Computed values

r2SCAN+rVV10 gives monoclinic PbN2H6F2 (C2/m, no. 12) an n-type DOS effective mass of 1.1 m0, an electron effective density of states (Nc) at 300 K of 3.1e+19 cm⁻³, an E_CB2 − E_CB1 of 1.68 eV, an effective mass of holes of 1.6 m0, a hole DOS mass m_dh of 3.2 m0 and a 300 K effective density of valence-band states N_V of 1.4e+20 cm⁻³. r2SCAN meta-GGA predicts that trigonal CsEuS2O8 (P-3, no. 147) has an n-type DOS effective mass of 5.7 m0, an electron effective density of states (Nc) at 300 K of 3.4e+20 cm⁻³, an energy offset to the CBM of the other spin channel of 3.98 eV, an effective mass of holes of 13 m0, a hole DOS mass m_dh of 12 m0 and a 300 K effective density of valence-band states N_V of 1e+21 cm⁻³. r2SCAN meta-GGA predicts that orthorhombic NbCuO3 (Pnma, no. 62) has an n-type DOS effective mass of 2.2 m0, an electron effective density of states (Nc) at 300 K of 8.1e+19 cm⁻³, an E_CB2 − E_CB1 of 0.00 eV, an effective mass of holes of 5.9 m0, a hole DOS mass m_dh of 11 m0 and a 300 K effective density of valence-band states N_V of 9.5e+20 cm⁻³. r2SCAN meta-GGA gives K3Na(SeO3)2 (P-3m1) an n-type DOS effective mass of 1.9 m0, an electron effective density of states (Nc) at 300 K of 6.6e+19 cm⁻³, an E_CB2 − E_CB1 of 0.73 eV, an effective mass of holes of 11 m0, a hole DOS mass m_dh of 10 m0 and a 300 K effective density of valence-band states N_V of 7.9e+20 cm⁻³. r2SCAN+rVV10 predicts that 2H-CrS2 has an n-type DOS effective mass of 12 m0, an electron effective density of states (Nc) at 300 K of 1.1e+21 cm⁻³, a ΔE to next CB (same spin) of 0.00 eV, an effective mass of holes of 4.7 m0, a hole DOS mass m_dh of 7.2 m0 and a 300 K effective density of valence-band states N_V of 4.8e+20 cm⁻³. r2SCAN meta-GGA gives orthorhombic TiY2S5 (Pnma, no. 62) an n-type DOS effective mass of 5.4 m0, an electron effective density of states (Nc) at 300 K of 3.2e+20 cm⁻³, an E_CB2 − E_CB1 of 0.00 eV, an effective mass of holes of 0.62 m0, a hole DOS mass m_dh of 0.60 m0 and a 300 K effective density of valence-band states N_V of 1.2e+19 cm⁻³. r2SCAN+rVV10 gives monoclinic BiSrNaSe3 (P21/m, no. 11) an n-type DOS effective mass of 0.52 m0, an electron effective density of states (Nc) at 300 K of 9.5e+18 cm⁻³, an E_CB2 − E_CB1 of 0.24 eV, an effective mass of holes of 1.6 m0, a hole DOS mass m_dh of 2.6 m0 and a 300 K effective density of valence-band states N_V of 1e+20 cm⁻³. r2SCAN+rVV10 gives orthorhombic NpBiLiS4 (Imma, no. 74) an n-type DOS effective mass of 8.9 m0, an electron effective density of states (Nc) at 300 K of 6.6e+20 cm⁻³, a ΔE to next CB (same spin) of 0.00 eV, an effective mass of holes of 0.78 m0, a hole DOS mass m_dh of 0.80 m0 and a 300 K effective density of valence-band states N_V of 1.8e+19 cm⁻³. r2SCAN meta-GGA gives pyrochlore Lu2Ge2O7 (Fd-3m, no. 227) an n-type DOS effective mass of 0.33 m0, an electron effective density of states (Nc) at 300 K of 4.8e+18 cm⁻³, an E_CB2 − E_CB1 of 1.51 eV, an effective mass of holes of 2.2 m0, a hole DOS mass m_dh of 9.3 m0 and a 300 K effective density of valence-band states N_V of 7.1e+20 cm⁻³. r2SCAN+rVV10 predicts that C18H15ClN4O2 (P-1) has an n-type DOS effective mass of 3.4 m0, an electron effective density of states (Nc) at 300 K of 1.6e+20 cm⁻³, an E_CB2 − E_CB1 of 0.01 eV, an effective mass of holes of 15 m0, a hole DOS mass m_dh of 9.7 m0 and a 300 K effective density of valence-band states N_V of 7.5e+20 cm⁻³. r2SCAN+rVV10 predicts that triclinic C14H15Cl2N3Zn (P-1, no. 2) has an n-type DOS effective mass of 5.4 m0, an electron effective density of states (Nc) at 300 K of 3.2e+20 cm⁻³, an E_CB2 − E_CB1 of 0.16 eV, an effective mass of holes of 4.0 m0, a hole DOS mass m_dh of 4.2 m0 and a 300 K effective density of valence-band states N_V of 2.1e+20 cm⁻³. r2SCAN+rVV10 predicts that rhombohedral HfCe3Rb3S8 (R-3m, no. 166) has an n-type DOS effective mass of 0.59 m0, an electron effective density of states (Nc) at 300 K of 1.1e+19 cm⁻³, a ΔE to next CB (same spin) of 0.30 eV, an energy offset to the CBM of the other spin channel of 0.04 eV, a hole DOS mass m_dh of 17 m0 and a 300 K effective density of valence-band states N_V of 1.8e+21 cm⁻³. r2SCAN+U predicts that TiV3O8 (Cc) has an n-type DOS effective mass of 4.1 m0, an electron effective density of states (Nc) at 300 K of 2e+20 cm⁻³, a ΔE to next CB (same spin) of 0.00 eV, an energy offset to the CBM of the other spin channel of 0.84 eV, an effective mass of holes of 3.7 m0 and a hole DOS mass m_dh of 4.4 m0. r2SCAN meta-GGA gives monoclinic AuTeO4 (C2/m, no. 12) an n-type DOS effective mass of 2.3 m0, an electron effective density of states (Nc) at 300 K of 8.7e+19 cm⁻³, an E_CB2 − E_CB1 of 0.72 eV, an effective mass of holes of 2.0 m0, a hole DOS mass m_dh of 3.9 m0 and a 300 K effective density of valence-band states N_V of 2e+20 cm⁻³. r2SCAN+U predicts that orthorhombic CoY2BaO5 (Pnma, no. 62) has an n-type DOS effective mass of 2.7 m0, an electron effective density of states (Nc) at 300 K of 1.1e+20 cm⁻³, a ΔE to next CB (same spin) of 0.23 eV, an effective mass of holes of 6.8 m0, a hole DOS mass m_dh of 8.3 m0 and a 300 K effective density of valence-band states N_V of 6e+20 cm⁻³. r2SCAN meta-GGA gives orthorhombic BiSrO2I (Cmcm, no. 63) an n-type DOS effective mass of 0.90 m0, an electron effective density of states (Nc) at 300 K of 2.1e+19 cm⁻³, an E_CB2 − E_CB1 of 0.49 eV, an effective mass of holes of 2.2 m0, a hole DOS mass m_dh of 3.7 m0 and a 300 K effective density of valence-band states N_V of 1.8e+20 cm⁻³. r2SCAN meta-GGA gives DyErCu2O2Se2 (P4mm) an n-type DOS effective mass of 0.26 m0, an electron effective density of states (Nc) at 300 K of 3.4e+18 cm⁻³, an E_CB2 − E_CB1 of 0.60 eV, an effective mass of holes of 0.82 m0, a hole DOS mass m_dh of 2.5 m0 and a 300 K effective density of valence-band states N_V of 1e+20 cm⁻³. r2SCAN+rVV10 predicts that orthorhombic GaH2Cl3 (Cmcm, no. 63) has an n-type DOS effective mass of 1.8 m0, an electron effective density of states (Nc) at 300 K of 6e+19 cm⁻³, an E_CB2 − E_CB1 of 0.58 eV, an effective mass of holes of 4.4 m0, a hole DOS mass m_dh of 6.5 m0 and a 300 K effective density of valence-band states N_V of 4.2e+20 cm⁻³. r2SCAN+rVV10 gives C11H11N5O5 (P-1) an n-type DOS effective mass of 8.1 m0, an electron effective density of states (Nc) at 300 K of 5.7e+20 cm⁻³, an E_CB2 − E_CB1 of 0.04 eV, an effective mass of holes of 11 m0, a hole DOS mass m_dh of 8.7 m0 and a 300 K effective density of valence-band states N_V of 6.4e+20 cm⁻³. r2SCAN+U gives trigonal UNiCeO6 (P-31c, no. 163) an n-type DOS effective mass of 42 m0, an electron effective density of states (Nc) at 300 K of 6.8e+21 cm⁻³, a ΔE to next CB (same spin) of 0.00 eV, an energy offset to the CBM of the other spin channel of 0.04 eV, an effective mass of holes of 7.1 m0 and a hole DOS mass m_dh of 9.8 m0. r2SCAN meta-GGA predicts that triclinic Ir4Sr7O19 (P-1, no. 2) has an n-type DOS effective mass of 16 m0, an electron effective density of states (Nc) at 300 K of 1.5e+21 cm⁻³, a ΔE to next CB (same spin) of 0.00 eV, an effective mass of holes of 24 m0, a hole DOS mass m_dh of 12 m0 and a 300 K effective density of valence-band states N_V of 1.1e+21 cm⁻³. r2SCAN+U predicts that trigonal FeKTeO6 (P312, no. 149) has an n-type DOS effective mass of 3.5 m0, an electron effective density of states (Nc) at 300 K of 1.7e+20 cm⁻³, a ΔE to next CB (same spin) of 0.43 eV, an energy offset to the CBM of the other spin channel of 0.40 eV, an effective mass of holes of 9.9 m0 and a hole DOS mass m_dh of 15 m0. r2SCAN meta-GGA predicts that Sr2AuRhO6 (C2/m) has an n-type DOS effective mass of 4.4 m0, an electron effective density of states (Nc) at 300 K of 2.3e+20 cm⁻³, a ΔE to next CB (same spin) of 0.07 eV, an effective mass of holes of 3.2 m0, a hole DOS mass m_dh of 3.4 m0 and a 300 K effective density of valence-band states N_V of 1.6e+20 cm⁻³. r2SCAN meta-GGA predicts that tetragonal PbNaBrF2 (P4mm, no. 99) has an n-type DOS effective mass of 0.55 m0, an electron effective density of states (Nc) at 300 K of 1e+19 cm⁻³, an E_CB2 − E_CB1 of 3.29 eV, an effective mass of holes of 2.0 m0, a hole DOS mass m_dh of 12 m0 and a 300 K effective density of valence-band states N_V of 1.1e+21 cm⁻³.